Computed values

compound	space group	system	theory	remark	result
cubic trinickel silicide	Pm-3m	interstitial B (B_{i}) diffusion	r2SCAN	not checked against measurements	classical energy barrier to three-dimensional migration (no ZPE) 1.48 eV; ZPE-corrected migration barrier for 3D diffusion 1.44 eV
tetragonal strontium hafnium oxide (Sr2HfO4)	P4_2/ncm	-	LDA	-	low-frequency dielectric constant (at 0 K) 19.6
amorphous HfO2 with 6.7 OH per nm²	-	reaction O-H* + Hf(MeCp)2Me2 → O-Hf(MeCp)2Me* + CH4 (Hf(MeCp)2Me2 = dimethylbis(methylcyclopentadienyl)hafnium) at a full inhibitor layer of (dimethylamino)trimethylsilane (bound by SiMe3(NMe2) + H* → SiC3H9* + C2H7N; 2.5 per nm²), 1.19 nm² cell, gas at 10 Pa	transition-state theory on r²SCAN+rVV10	not checked against measurements; a surface atom is drawn up, over an unknown barrier; an unconfirmed saddle; one patch of a glass that a learned potential made; with estimated vibrations	Arrhenius activation energy for reaction from the adsorbed state (250 °C) 2.36 eV; log10 of the forward prefactor in s⁻¹ at 250 °C, with the adsorbed state as the initial state 11.3; log10 of the rate constant from the adsorbed state in s⁻¹ at 250 °C -11.4; lg(k_rev/s⁻¹), T = 250 °C -15.4; log10 of the reactive uptake coefficient at 250 °C -23.7
F_O in amorphous Ga-Zn oxide (Ga:Zn = 1:1)	-	at an O site originally bonded to Ga at 1.88 Å, Ga at 1.88 Å, Ga at 1.97 Å	DD-PBE0	a learned potential made the glass; not checked against measurements; one site in one model	transition level ε(+/-) measured down from the CBM 0.45 eV
gas-phase dissociative ionization e⁻ + Te(iPr)Cl → Te(iPr) + Cl⁺ + 2 e⁻	-	-	B2GP-PLYP-D3(BJ)//ωB97X-D3(BJ)	not checked against measurements; a structure keeps a stray imaginary mode	Eth (thermochemical, 0 K) 15.51 eV
W(110)–monoclinic HfO2(010)–W(110) junction with O added at an areal density of 5.6 nm⁻²	-	Hf atom (bonded to 5 O at 2.02 to 2.13 Å and 1 N at 2.13 Å; bonded to the added N; 2.9 Å into the monoclinic HfO2(010) from the electrode's outer plane) at N on O's site (1.7 Å into the monoclinic HfO2(010) from the electrode's outer plane) in a stack	PBEsol ΔSCF on r²SCAN geometries	atoms' shifts narrowly missed their lab check; one small model of the interface; a final state screened by an electron from the metal, up to 1 eV under the poorly screened one; the oxide's binding energies are probably too high	EB^F(Hf 4f, solid) − EB^V(Hf 4f, HfF4 gas) -8.79 eV
reaction Ru(Me-amd)* → Ru* + Me-amd* on Al-terminated RuAl(100)	-	Me-amd: N,N'-dimethylacetamidinate	RPBE//rev-vdW-DF2	-	forward barrier Ea,fwd, referenced to the adsorbed reactant 0.59 eV
Ir interstitial in a-SiO2	-	Fermi level at mid-gap	r²SCAN+rVV10 on r²SCAN geometries	not checked against measurements; a learned potential made the glass	most stable charge state 0.00 e